Cs2NaRhI6 (Fm-3m) by r2SCAN+rVV10 → field gradient Vzz (Cs) 0.00 ×10²¹ V/m², field gradient Vzz (Na) 0.00 ×10²¹ V/m², field gradient Vzz (Rh) 0.00 ×10²¹ V/m², field gradient Vzz (I) 60.3 ×10²¹ V/m², field gradient's asymmetry (I) 0.00, quadrupole coupling size (I) 1003 MHz
Br$_8$Cd$_3$Cu$_2$ (C2/m, No. 12) by r2SCAN+rVV10 → mean Bader charge (Cu) 0.51 e, mean Bader charge (Cd) 1.07 e, mean Bader charge (Br) -0.53 e
BaCoNiP2 (I-4m2) by r2SCAN meta-GGA → largest spin moment within a sphere 1.27 μB
Co$_7$Mn$_2$Y$_3$ (R$\bar{3}$m, No. 166) by r2SCAN meta-GGA → electrons per atom (filled shells, Y 4d) 2.3, band centre from the Fermi level (filled shells, Y 4d) -2.38 eV, electrons per atom (filled shells, Mn 3d) 5.7, band centre from the Fermi level (filled shells, Mn 3d) -2.34 eV, electrons per atom (filled shells, Co 3d) 7.8, band centre from the Fermi level (filled shells, Co 3d) -2.30 eV
CrFePt6 (P4/mmm) by r2SCAN meta-GGA → shear modulus 93.9 GPa, Young's modulus 249 GPa, Poisson ratio 0.33, density 18 g/cm³, hydrostatic bulk modulus 240 GPa, universal anisotropy index 0.24
CrIr$_5$P (P4/mmm, No. 123) by r2SCAN meta-GGA → magnetisation 0.15 T, spin polarisation at Fermi level 31 %
CoPd$_3$ (I4/mmm, No. 139) by r2SCAN meta-GGA → calculated band gap 0.00 eV
HfSc$_2$Si$_2$ (P4/mbm, No. 127) by r2SCAN meta-GGA → hydrostatic bulk modulus 101 GPa